Compound, Symmetry, Case, Method, Remark, Result
Ge2BiSbTe5, R3m, +1.5% shear strain between [11-20] and [0001], optB88-vdW, -, energy difference ΔE with respect to the unstrained lattice 0.231 meV atom⁻¹; τ_shear 0.147 GPa
PbZr3O4F6, Fm-3m, "+1.5% biaxial strain in the (001) plane, other dimensions held", CHGNet 0.3.0 (machine-learned potential), -, energy difference ΔE with respect to the unstrained lattice 5.124 meV atom⁻¹; mean in-plane stress σ_∥ (positive = tensile) 4.325 GPa
CrN, "I4/mmm, tetragonal", "-2.4% [110] uniaxial strain, lateral dimensions fixed", revPBE, doubtful: it includes the strain energy of another functional's geometry, energy difference ΔE with respect to the unstrained lattice 18.08 meV atom⁻¹
TiSi₃O₈, "P4̄m2, tetragonal", "+2% [001] uniaxial strain, lateral dimensions fixed", r2SCAN meta-GGA, -, energy difference ΔE with respect to the unstrained lattice 4.043 meV atom⁻¹; uniaxial stress σ (positive in tension) 3.466 GPa
Nb₂WCrN₄, "Amm2, orthorhombic", -1% biaxial strain parallel to (001), PET-OMat-S (machine-learned potential), -, energy difference ΔE with respect to the unstrained lattice 4.273 meV atom⁻¹; mean in-plane stress σ_∥ (positive = tensile) -6.867 GPa
ordered Ta₀.₅Nb₀.₅P, "Imm2, orthorhombic", [010] axis strained uniaxially by +4.5%, MACE-MPA-0+D3(BJ) (machine-learned potential), -, energy difference ΔE with respect to the unstrained lattice 28.73 meV atom⁻¹; uniaxial stress σ (positive in tension) 13.04 GPa
Ba₂ZrTiO₆, "P4/mmm, tetragonal", [001] axis strained uniaxially by +1.6%, rigid-ion Morse (force field), -, energy difference ΔE with respect to the unstrained lattice 2.601 meV atom⁻¹; uniaxial stress σ (positive in tension) 3.675 GPa
MgGeN2, P3m1, "+3% uniaxial strain along [0001], other dimensions held", DFT-LDA, -, energy difference ΔE with respect to the unstrained lattice 9.414 meV atom⁻¹; uniaxial stress σ (positive in tension) 8.384 GPa
Ag₃VO₄, "C2/c, monoclinic", -0.75% biaxial strain parallel to (001), PET-OMAD-S+D3(BJ) (machine-learned potential), -, energy difference ΔE with respect to the unstrained lattice 0.325 meV atom⁻¹; mean in-plane stress σ_∥ (positive = tensile) -0.528 GPa
alpha-quartz SiO₂, -, "ε_biax = +1% in the (0001) plane, all other strains zero", LAK, -, energy difference ΔE with respect to the unstrained lattice 0.212 meV atom⁻¹; mean in-plane stress σ_∥ (positive = tensile) 1.018 GPa
ZrAlB4, Pmmm, +1% biaxial strain in the (001) plane, PET-MAD-S 1.6 (machine-learned potential), -, energy difference ΔE with respect to the unstrained lattice 2.270 meV atom⁻¹; mean in-plane stress σ_∥ (positive = tensile) 3.715 GPa
SrCaNCl, "R3m, rhombohedral", +3.6% biaxial strain parallel to (0001), DFT (PBEsol), -, energy difference ΔE with respect to the unstrained lattice 20.92 meV atom⁻¹; mean in-plane stress σ_∥ (positive = tensile) 4.324 GPa
W₃S₄Se₂, -, "sheet, biaxial in-plane strain ε = +1.5%", GFN1-xTB (tight binding), -, energy difference ΔE with respect to the unstrained lattice 5.493 meV atom⁻¹; mean in-plane 2D stress (positive = tensile) 1.888 N/m
YSc₂N₃, "P4/mmm, tetragonal", +0.75% biaxial strain parallel to (100), PET-MAD-S 1.6 (machine-learned potential), -, energy difference ΔE with respect to the unstrained lattice 1.701 meV atom⁻¹; mean in-plane stress σ_∥ (positive = tensile) 2.886 GPa
InGa3O6, R3, +1.2% biaxial strain in the (0001) plane, PET-OMat-S (machine-learned potential), -, energy difference ΔE with respect to the unstrained lattice 3.644 meV atom⁻¹; mean in-plane stress σ_∥ (positive = tensile) 4.415 GPa
InPO4, Pnma, -1.2% uniaxial strain along [010], PET-OMAD-S (machine-learned potential), -, energy difference ΔE with respect to the unstrained lattice 0.698 meV atom⁻¹; uniaxial stress σ (positive in tension) -1.517 GPa